Computed values

| Formula | Symmetry | Functional | Remark | Result |
|---|---|---|---|---|
| Fe2RhSi | F-43m | r²SCAN | metallic, and in good metals electrons carry most of the heat | bulk/shear modulus ratio 2.90; compressional wave velocity 6.24 km s⁻¹; transverse speed of sound 3.03 km s⁻¹; Debye sound velocity vD 3.41 km s⁻¹; Debye temperature 443 K; theoretical minimum κL 1.3 W/(m K) |
| B2 Nb3 Sn2 Ti1 | P3m1 | r²SCAN | - | E_form -0.51 eV atom⁻¹ |